| Formula | Symmetry | System | measured | Theory | Result |
|---|---|---|---|---|---|
| In6GeSSe4 | - | freestanding sheet | - | LDA | mean density of states in a window of roughly ±0.2 eV centred on E_F 0.162 states/eV per atom |
| Ta2NbN3 (tantalum niobium nitride) | P-62m, no. 189 | - | - | PBEsol | mean density of states in a window of roughly ±0.2 eV centred on E_F 0.125 states/eV per atom |
| CaPd2Si2 (calcium palladium silicide) | I4/mmm, no. 139 | on the lattice of YPd2Si2 | - | LAK | mean density of states in a window of roughly ±0.2 eV centred on E_F 0.520 states/eV per atom |
| NiCuAl2 intermetallic | Cm, no. 8 | on the lattice of AgCuAl2 | - | PBE | mean density of states in a window of roughly ±0.2 eV centred on E_F 0.343 states/eV per atom; mean carrier speed at the Fermi energy 6.619 10⁵ m/s; direction-averaged ω_p 5.656 eV; direction-averaged ρλ 12.27 10⁻¹⁶ Ω m² |
| BaSrFeBiSe6 | F-43m, no. 216 | - | - | PBE | mean density of states in a window of roughly ±0.2 eV centred on E_F 0.887 states/eV per atom; DOS spin polarization near E_F -18.17 %; maximum local spin moment 2.688 μB |
| Ga2NAs | R3m, no. 160 | - | - | PBEsol | mean density of states in a window of roughly ±0.2 eV centred on E_F 0.130 states/eV per atom; energy difference ΔE with respect to the Pmn21 phase 145.3 meV per atom |
| rock-salt TiC | Fm-3m | - | - | PBEsol | mean density of states in a window of roughly ±0.2 eV centred on E_F 0.150 states/eV per atom; mean carrier speed at the Fermi energy 5.639 10⁵ m/s |
| W2ZrS6 (tungsten zirconium sulfide) | P3m1, no. 156 | -1.5% biaxial strain in the (0001) plane | - | GFN1-xTB (tight binding) | mean density of states in a window of roughly ±0.2 eV centred on E_F 0.135 states/eV per atom; strain energy per atom 5.557 meV per atom; ⟨σ_∥⟩ (tension positive) -3.356 GPa |
| Rh2CoNiAl4 | P4/mmm | - | - | PBE | mean density of states in a window of roughly ±0.2 eV centred on E_F 0.495 states/eV per atom; DOS spin polarization near E_F 21.56 %; maximum local spin moment 0.368 μB |
| Pd | Fm-3m | at 2.5 GPa | Pd (Fm-3m) at ambient pressure: plasma energy 5.5 eV | PBEsol | mean density of states in a window of roughly ±0.2 eV centred on E_F 2.097 states/eV per atom; mean carrier speed at the Fermi energy 3.041 10⁵ m/s; direction-averaged ω_p 7.559 eV; direction-averaged ρλ 4.020 10⁻¹⁶ Ω m² |
| HfTiNb2Si4 (hafnium titanium niobium silicide) | Pm, no. 6 | -1.5% biaxial strain in the (100) plane | - | PBEsol | mean density of states in a window of roughly ±0.2 eV centred on E_F 0.467 states/eV per atom; strain energy per atom 8.199 meV per atom; ⟨σ_∥⟩ (tension positive) -5.587 GPa |
| CoCuGaSb (cobalt copper gallium antimonide) | Pmc21, no. 26 | -2% biaxial strain in the (001) plane | - | PW91 | mean density of states in a window of roughly ±0.2 eV centred on E_F 0.335 states/eV per atom |
| Ta | Im-3m | - | - | PBE | mean density of states in a window of roughly ±0.2 eV centred on E_F 1.305 states/eV per atom; mean carrier speed at the Fermi energy 6.113 10⁵ m/s |
| TiNbAlC | P-6m2 | +2% uniaxial strain along [0001] | - | RPBE | mean density of states in a window of roughly ±0.2 eV centred on E_F 0.344 states/eV per atom |
| Sr2RuSnO6 (strontium ruthenium tin oxide) | C2/m, no. 12 | +1% uniaxial strain along [001] | - | PBE | mean density of states in a window of roughly ±0.2 eV centred on E_F 0.503 states/eV per atom; DOS spin polarization near E_F -99.84 %; maximum local spin moment 1.397 μB; strain energy per atom 0.756 meV per atom; σ (uniaxial, tension positive) 1.952 GPa |
| ordered W0.5Mo0.5O3 | P4/mmm, no. 123 | at 2.5 GPa | - | PBEsol | mean density of states in a window of roughly ±0.2 eV centred on E_F 0.083 states/eV per atom |